Computed values

BaPd₃Ge₂ [Imma, No. 74]
functional: r2SCAN meta-GGA
density: 8.51 g/cm3
energy relative to competing phases: 38 meV per atom
cohesive energy Ec: 4.34 eV per atom
electronic DOS g(EF): 0.48 per eV per atom

V₂MoB₆ [P6/mmm, No. 191]
functional: DFT (PBE)
ΔHf: -0.59 eV per atom

Na₂EuScO₄ [R3̄m, No. 166]
functional: r2SCAN meta-GGA
density: 4.88 g/cm3
energy relative to competing phases: 63 meV per atom
cohesive energy Ec: 5.25 eV per atom

NaSi₂BO₆ [P1̄, No. 2]
functional: r2SCAN meta-GGA
density: 3.56 g/cm3
energy relative to competing phases: 152 meV per atom
cohesive energy Ec: 6.03 eV per atom